Computed values

formula & symmetry & system & experimental value & theory & remark & result \\
\hline
As$_{2}$PdY & No. 12 & $\mathrm{Au_{Pd}}$ center, substitution level 1/8 & - & r²SCAN & doubtful: the cells may differ in a second way, such as a distortion that only some of them made, so their differences needn't come from the stated change & density of states within about 0.4 eV of the Fermi level 0.572 states/eV per atom \\
Al$_{6}$CoCu$_{2}$Ni$_{3}$ & No. 38 & $\mathrm{Pb_{Al}}$ center (next to 6 Al, 2 Cu and 6 Ni), substitution level 1/12 & - & r²SCAN & - & density of states within about 0.4 eV of the Fermi level 0.356 states/eV per atom \\
Fe$_{2}$NbP$_{2}$Zr & No. 31 & - & - & GGA-PBEsol & - & density of states within about 0.4 eV of the Fermi level 0.646 states/eV per atom \\
CrB-type BTa & - & - & - & OFR2 & - & density of states within about 0.4 eV of the Fermi level 0.209 states/eV per atom \\
As$_{4}$MgRu$_{6}$ & No. 187 & $\mathrm{Fe_{Ru}}$ center (4-fold site), substitution level 1/18 & - & vdW-DF-cx & - & density of states within about 0.4 eV of the Fermi level 0.721 states/eV per atom \\
Al$_{2}$C$_{3}$Nb$_{2}$Ti$_{3}$ & No. 160 & - & - & SCAN+rVV10 & - & density of states within about 0.4 eV of the Fermi level 0.327 states/eV per atom \\
CaNPt & No. 131 & neutral $\mathrm{Vac_{Ca}}$ center, 24 atoms per supercell & - & OFR2 & doubtful & density of states within about 0.4 eV of the Fermi level 0.322 states/eV per atom \\
CoNiZr$_{2}$ & No. 11 & $\mathrm{Al_{Co}}$ center, 12.5% Al substitution & - & HSE & - & density of states within about 0.4 eV of the Fermi level 0.546 states/eV per atom \\
Ni5GeAs & P4/mmm & neutral As interstitial, 28-atom cell & - & MS-PBEl & - & density of states within about 0.4 eV of the Fermi level 0.636 states/eV per atom \\
ordered Ba$_{0.5}$Ca$_{0.5}$Mg$_{0.5}$Zn$_{0.5}$ & No. 216 & - & - & r2SCAN+SOC & - & density of states within about 0.4 eV of the Fermi level 0.818 states/eV per atom \\
CoIrMn$_{6}$ & No. 187 & neutral $\mathrm{Vac_{Mn}}$ center (site 2 of 2), 24 atoms per supercell & - & GGA-PBEsol & - & density of states within about 0.4 eV of the Fermi level 1.212 states/eV per atom \\
tetragonal AlPt$_{3}$ & No. 127 & $\mathrm{Na_{Al}}$ center, substitution level 1/8 & - & r2SCAN+SOC & - & density of states within about 0.4 eV of the Fermi level 0.600 states/eV per atom \\
WC-type MoP & - & - & - & HSE & - & density of states within about 0.4 eV of the Fermi level 0.312 states/eV per atom \\
TiNi3Zn2 & P-3m1 & Cu substituting for Zn (site 1 of 3), 1 in 12 & - & HSE & - & density of states within about 0.4 eV of the Fermi level 0.507 states/eV per atom \\
orthorhombic PtSi & No. 62 & $\mathrm{Pb_{Si}}$ center, 25% Pb substitution & - & HSE & - & density of states within about 0.4 eV of the Fermi level 0.238 states/eV per atom \\
Mg$_{2}$Si$_{2}$Y & No. 10 & $\mathrm{As_{Si}}$ center, substitution level 1/12 & - & GGA-PBEsol & - & density of states within about 0.4 eV of the Fermi level 0.351 states/eV per atom \\
MoTa$_{2}$ & No. 139 & - & - & HSE & - & density of states within about 0.4 eV of the Fermi level 0.804 states/eV per atom \\
Zr2Co2Al & Immm & - & - & BEEF-vdW & - & density of states within about 0.4 eV of the Fermi level 0.927 states/eV per atom \\
CoNbRu$_{5}$Ta & No. 123 & neutral $\mathrm{Vac_{Ru}}$ center (next to 4 Nb and 8 Ru), 32 atoms per supercell & - & r2SCAN+rVV10+SOC & - & density of states within about 0.4 eV of the Fermi level 1.037 states/eV per atom \\
Pd$_{3}$Pt$_{3}$Zn & No. 176 & neutral $\mathrm{O_{i}}$ center, 28 atoms per supercell & - & PBEsol+U & - & density of states within about 0.4 eV of the Fermi level 1.156 states/eV per atom \\
IrO$_{4}$Sr$_{2}$ & No. 139 & - & - & DFT-LDA & - & density of states within about 0.4 eV of the Fermi level 0.446 states/eV per atom \\
GeTiV & No. 139 & neutral $\mathrm{N_{i}}$ center, 30 atoms per supercell & - & DFT-LDA & - & density of states within about 0.4 eV of the Fermi level 0.564 states/eV per atom \\
Ga$_{4}$PdSc & No. 11 & $\mathrm{Ge_{Ga}}$ center (5-fold site), substitution level 1/16 & - & r²SCAN & - & density of states within about 0.4 eV of the Fermi level 0.291 states/eV per atom \\
AlNbNiRu & No. 216 & $\mathrm{Pd_{Ru}}$ center, substitution level 1/8 & - & r²SCAN & - & density of states within about 0.4 eV of the Fermi level 0.865 states/eV per atom \\
PtCo$_{2}$CuRu$_{4}$ & P4mm & - & - & GGA-PBEsol & - & density of states within about 0.4 eV of the Fermi level 1.251 states/eV per atom; spin polarisation near the Fermi level -2.90 %; largest spin moment on one atom 0.969 μB \\
BiSb$_{2}$Sc$_{4}$ & No. 122 & $\mathrm{Ge_{Sb}}$ center, substitution level 1/8 & - & HSE & - & density of states within about 0.4 eV of the Fermi level 0.811 states/eV per atom \\
ordered Ga$_{6}$Te$_{0.5}$Se$_{2.5}$S$_{2}$ & No. 10 & - & - & vdW-DF2 & - & density of states within about 0.4 eV of the Fermi level 0.326 states/eV per atom \\
AlCa$_{2}$Cu$_{3}$Ge$_{4}$ & No. 115 & $\mathrm{Ga_{Ge}}$ center (site 2 of 3), 12.5% Ga substitution & - & r²SCAN & - & density of states within about 0.4 eV of the Fermi level 0.254 states/eV per atom \\
Fe3O4 & Cmcm & - & Fe3O4 (Fd-3m): ordered moment 3.6 μB (single crystal, for Fe, 298 K, B (octahedral) site, possibly 1.2% Ti, room temperature uncertain) & r²SCAN & not the ground state & density of states within about 0.4 eV of the Fermi level 0.306 states/eV per atom; spin polarisation near the Fermi level -96.05 %; largest spin moment on one atom 3.948 μB \\
AgPdY$_{2}$ & No. 225 & $\mathrm{Pb_{Ag}}$ center, 12.5% Pb substitution & - & GGA-PBEsol & - & density of states within about 0.4 eV of the Fermi level 0.691 states/eV per atom \\
AlCNbZr & No. 187 & - & - & HSE & - & density of states within about 0.4 eV of the Fermi level 0.285 states/eV per atom \\
LaSbSn$_{2}$ & No. 123 & $\mathrm{Cd_{Sb}}$ center, substitution level 1/8 & - & HISS & - & density of states within about 0.4 eV of the Fermi level 0.467 states/eV per atom \\